the elementary step HCOOH* → COOH* + H* on CO-covered Ir(111) with 7.8 preadsorbed CO per nm² (A = 1.03 nm²) was studied in harmonic transition-state theory on RPBE//rev-vdW-DF2 (remark: the layer rearranges into a higher form than its reference, and a lower one may exist; the saddle is mainly another motion than the bond's breaking; the reactant is unbound in this method, so this means little), where its log10 k_fwd (s⁻¹) at 200 °C equals 3.9, its log10 k_fwd (s⁻¹) at 300 °C equals 5.4 and its log10 k_fwd (s⁻¹) at 400 °C equals 6.4.
Within harmonic transition-state theory on optB88-vdW//rev-vdW-DF2, the elementary step Al(CH₃CH(CH₂)CH₃)(CH₂CHCH₂)* → CH₃CH(CH₂)CH₃* + Al(CH₂CHCH₂)* on NiAl(100) with Al termination (remark: the same calculation in rev-vdW-DF2 missed its lab check on barriers) is found to have a log10 k_fwd (s⁻¹) at 200 °C of 1.7, a log10 k_fwd (s⁻¹) at 300 °C of 3.5, a log10 k_fwd (s⁻¹) at 400 °C of 4.8 and a log10 of the reverse reaction rate per site in s⁻¹ at unit coverages and 300 °C of 1.7.
Within harmonic transition-state theory on rev-vdW-DF2, RuCl₂(CO)₃* dissociation to RuCl(CO)₃* + Cl* on Al/Ru(0001) with 13.8 Al atoms/nm² (A = 1.02 nm²) (remark: this method missed its lab check on clean surfaces' barriers; an adsorbed state may be short-lived; it may split as it lands; may be too fast, as any rise to the separated fragments isn't counted) is found to have a log10 k_fwd (s⁻¹) at 200 °C of 11.7, a log10 k_fwd (s⁻¹) at 300 °C of 11.8 and a log10 k_fwd (s⁻¹) at 400 °C of 12.0.
the reaction Cu(CH3CH(CH2)CH3)* → Cu(CH3C(CH2)CH3)* + H* on Al/Cu-terminated θ-CuAl2(101) was studied in harmonic transition-state theory on r2SCAN+rVV10//rev-vdW-DF2 (remark: the same calculation in rev-vdW-DF2 missed its lab check on barriers; a bond is so stretched that an adsorbate may be little more than its pieces), where its log10 k_fwd (s⁻¹) at 200 °C equals 4.6, its log10 k_fwd (s⁻¹) at 300 °C equals 6.0 and its log10 k_fwd (s⁻¹) at 400 °C equals 7.0.
the adsorbate reaction HF* + O* ⟶ OH* + F* on the (100) surface of rhodium was studied in harmonic transition-state theory on rev-vdW-DF2 (remark: this method missed its lab check on barriers; a lower minimum lies just before the saddle; the saddle is mainly another motion than the bond's breaking), where its lg(k_f/s⁻¹) at 200 °C, site-normalised, unit coverages equals 11.2, its lg(k_f/s⁻¹) at 300 °C, site-normalised, unit coverages equals 11.1 and its lg(k_f/s⁻¹) at 400 °C, site-normalised, unit coverages equals 11.0.
Within harmonic transition-state theory on optB88-vdW//rev-vdW-DF2, CH₃OH* dissociation to CH₂OH* + H* on I/Mo(110) with 6.2 I atoms/nm² (A = 1.12 nm²) (remark: the same calculation in rev-vdW-DF2 missed its lab check on clean surfaces' barriers) is found to have a log10 k_fwd (s⁻¹) at 200 °C of 0.9, a log10 k_fwd (s⁻¹) at 300 °C of 2.9, a log10 k_fwd (s⁻¹) at 400 °C of 4.3, a log10 of the reverse reaction rate per site in s⁻¹ at unit coverages and 300 °C of 4.4 and a log10 γ (reaction probability per gas-phase collision with the surface, no blocking by the layer, 300 °C) of -9.2.
Within harmonic transition-state theory on RPBE//rev-vdW-DF2, cyclo[C(CH₃)(SiI₃)CHCHCHCH]* dissociating to (MeCp)* + SiI₃* on the silicon-terminated ZrSi₂(021) surface (axes c < a < b) (remark: the reactant is unbound in this method, so this means little) is found to have a log10 k_fwd (s⁻¹) at 200 °C of 4.3, a log10 k_fwd (s⁻¹) at 300 °C of 6.1 and a log10 k_fwd (s⁻¹) at 400 °C of 7.3.
Within harmonic transition-state theory on RPBE//rev-vdW-DF2, Br loss from MoO₂Br₂* to give MoO₂Br* and Br* on the Si-terminated (112) facet of tetragonal-phase MoSi₂ already carrying 8.1 Cl adatoms per nm² (A = 1.24 nm²) (remark: the surface itself rearranges; an adsorbed state may be short-lived; the layer has a lower arrangement that the search missed; the barrier may be far too high, as the path may not begin at the reactant's lowest pose; the saddle has no imaginary mode on a rigid slab; the layer rearranges into a higher form than its reference, and a lower one may exist; may include a further rebuilding of the surface; may be too fast, as any rise to the separated fragments isn't counted; the reactant is unbound in this method, so this means little) is found to have a log10 k_fwd (s⁻¹) at 200 °C of -18.9, a log10 k_fwd (s⁻¹) at 300 °C of -13.6 and a log10 k_fwd (s⁻¹) at 400 °C of -9.9.